First-principles data

According to r2SCAN on HSE06 geometries, Mg on Al's site in alpha-Al2O3 in R-3c (charge 0, spin 1/2, about C1 symmetry, nucleus: O with 3 Al at 1.87 to 2.05 Å and 1 Mg at 2.34 Å, with the most spin) has a quadrupole coupling eQVzz/h of ¹⁷O of -9.29 MHz and a net spin on the atom (in its Voronoi cell) of 0.575 electrons.
At the r2SCAN on HSE06 geometries level, interstitial O in α-quartz SiO2 (charge -1, spin 1/2, about C1 symmetry, nucleus: O with 2 Si at 1.60 Å, 2.73 Å from the atom with the most spin) shows a quadrupole coupling eQVzz/h of ¹⁷O of -5.40 MHz and a net spin on the atom (in its Voronoi cell) of 0.012 electrons.
According to r2SCAN on HSE06 geometries, a F-for-O substitution complexed with an interstitial N atom in baddeleyite-type HfO2 (charge +1, spin 1/2, on the O site with 3 Hf at a mean 2.08 Å, about C1 symmetry, nucleus: O with 1 N at 1.39 Å and 3 Hf at 2.16 to 2.31 Å, 1.39 Å from the atom with the most spin) (remark: this charge is never the stable one) has a quadrupole coupling eQVzz/h of ¹⁷O of -9.81 MHz and a net spin on the atom (in its Voronoi cell) of 0.175 electrons.
According to r2SCAN on HSE06 geometries, a Ga-for-Ti substitution in rutile TiO2 in #136 (charge +1, spin 1, about Cs symmetry, nucleus: O with 3 Ti at 1.93 to 2.00 Å, 2.75 Å from the atom with the most spin, mean of 4 alike) has a quadrupole coupling eQVzz/h of ¹⁷O of 1.20 MHz and a net spin on the atom (in its Voronoi cell) of 0.026 electrons.
At the r2SCAN on HSE06 geometries level, a N-for-O substitution complexed with an interstitial H atom in wurtzite ZnO (charge +1, spin 1/2, about Cs symmetry, nucleus: O with 4 Zn at 1.96 to 1.98 Å, 3.22 Å from the atom with the most spin, mean of 2 alike) shows a quadrupole coupling eQVzz/h of ¹⁷O of -0.59 MHz and a net spin on the atom (in its Voronoi cell) of 0.031 electrons.
According to DD-PBE0 on HSE06 geometries, Mg on Zr's site in monoclinic ZrO2 in P21/c (charge -1, spin 1/2, about C1 symmetry, nucleus: O with 3 Zr at 2.05 to 2.20 Å, 2.71 Å from the atom with the most spin) (remark: this charge is never the stable one; the sign means little, as η is near 1) has a quadrupole coupling eQVzz/h of ¹⁷O of -1.28 MHz.
According to r2SCAN on HSE06 geometries, an O-on-N antisite complexed with a vacancy on the N sublattice in Si2N2O in #36 (charge +1, spin 1/2, about C1 symmetry, nucleus: O with 2 Si at 1.61 to 1.64 Å, 1.61 Å from the atom with the most spin) (remark: this charge is never the stable one) has a quadrupole coupling eQVzz/h of ¹⁷O of -4.67 MHz and a net spin on the atom (in its Voronoi cell) of 0.070 electrons.